Calculated properties

compound	symmetry	method	V/N [Å3/atom]
tetragonal BaCaMg	No. 129	r2SCAN+SOC	42.4
cubic SrCaAuAg	No. 216	HSE06	27.4
monoclinic Ga3AlN2P2	No. 8	r2SCAN	15.2
CdHgZnTe3	Cm	PBEsol	32.0